Calculated properties

VZrC<sub>2</sub> (No. 187) was studied in PBEsol, where its electrical resistivity at 300 K equals 22 μΩ-cm.
Within PBEsol, L12 Ni<sub>3</sub>Ge (at 4 GPa) (remark: doubtful) is found to have an electrical resistivity at 300 K of 34 μΩ-cm.
Within r2SCAN, fluorite-type CoSi<sub>2</sub> (+1% uniaxial strain along [110]) is found to have an electrical resistivity at 300 K of 9 μΩ-cm. In experiments on unstrained CoSi2 (Fm-3m), the resistivity is 15 μΩ cm (single crystal, 298 K, high residual resistivity from defects).
Within PBEsol, L10 TiAl (+3% biaxial strain in the (001) plane, other dimensions held) is found to have an electrical resistivity at 300 K of 22 μΩ-cm. Experiment gives unstrained TiAl (phase not stated) a resistivity of 48.5 μΩ cm (fused sample).
RuAl<sub>2</sub> (No. 123) was studied in PBEsol, where its electrical resistivity at 300 K equals 8 μΩ-cm.
Within PBEsol, CuAl2-type AgIn<sub>2</sub> (+0.5% biaxial strain in the (001) plane) is found to have an electrical resistivity at 300 K of 10 μΩ-cm.
Within PBEsol, Ru<sub>2</sub>CuNi (No. 156) is found to have an electrical resistivity at 300 K of 15 μΩ-cm.
AlB2-type TaB2 (P6/mmm) was studied in PBEsol, where its electrical resistivity at 300 K equals 10 μΩ-cm. Measurements on it find a resistivity of 33 μΩ cm (298 K).